Al2AsSb (space group R3m) | GGA-PBE | effective mass of electrons: 0.09 m0
orthorhombic TiSnS4 (space group Imma, No. 74) | GGA-PBEsol | ΔE_f: -0.98 eV/atom
orthorhombic Re2CuAl (space group Pmmm, No. 47) | GGA-PBE (remark: doubtful: it includes the strain energy of another functional's geometry) | ΔE_f: 0.24 eV/atom
hexagonal TaN (space group P63/mmc, No. 194) | GGA-PBE | mean density of states in a window of roughly ±0.2 eV centred on E_F: 0.170 states/eV per atom | average v_F: 4.078 10⁵ m/s
Sn4PbGe3 (space group Pm), +0.75% shear strain between [010] and [001] | MACE-MPA-0 (machine-learned potential) | E_strain: 0.047 meV atom⁻¹ | shearing stress: 0.065 GPa
tetragonal SbAl (space group I41/amd, No. 141) | GGA-PBE | mean density of states in a window of roughly ±0.2 eV centred on E_F: 0.526 states/eV per atom | average v_F: 10.34 10⁵ m/s | directionally averaged bare plasma frequency: 8.443 eV | basal-plane Drude plasma energy ħω_p: 9.041 eV | intraband plasma energy for polarisation parallel to the c axis: 7.099 eV | direction-averaged ρλ: 8.206 10⁻¹⁶ Ω m²
tetragonal ordered TiGa0.5Al0.5 (space group P4/mmm, No. 123) | MACE-MPA-0 (machine-learned potential) | ΔE_f: -0.45 eV/atom
orthorhombic Ti2N2O (space group Cmc21, No. 36) | GGA-PBEsol | isotropic shear modulus μ (Hill approximation): 27.99 GPa | E_VRH: 77.05 GPa | Poisson's ratio (Voigt–Reuss–Hill average): 0.376 | polycrystalline longitudinal sound velocity: 7.036 km/s | polycrystalline transverse sound velocity: 3.132 km/s | elastic Debye temperature θ_D: 415.3 K
tetragonal Hf2SnSiO8 (space group I-4m2, No. 119), +4.5% biaxial strain parallel to (100) | MACE-MPA-0+D3(BJ) (machine-learned potential) | E_strain: 49.16 meV atom⁻¹ | mean in-plane stress (negative in compression): 13.27 GPa
InGaTe2 (space group R3m) | PBE+D4 (remark: without LO-TO splitting) | ω_max(Γ): 248 cm-1
rhombohedral ordered Ge0.7Si0.3 (space group R3m, No. 160) | GGA-PBE | average volume per atom: 22.8 Å³ per atom
cubic perovskite YAlO3 | revTPSS | hole effective mass m_h* harmonically averaged over directions: 0.733 m0
Sc2InAlN4 (space group Pmmm), at 5 GPa | GGA-PBEsol | average volume per atom: 10.6 Å³ per atom
orthorhombic Cd2ZnS2Se (space group Imm2, No. 44), ε = -3.6% along [010], all other strain components zero | Stillinger-Weber (force field) | E_strain: 11.32 meV atom⁻¹ | uniaxial tensile stress (negative in compression): -4.224 GPa
monoclinic ordered In2S1.5Te1.5 (space group Cm, No. 8), -1% biaxial strain parallel to (100) | MACE-MPA-0+D3(BJ) (machine-learned potential) | average volume per atom: 26.2 Å³ per atom
tetragonal TiIn (space group P4/mmm, No. 123) | GGA-PBE | frequency of the lowest Γ-point optical mode (negative values denote imaginary frequencies): 159.6 cm-1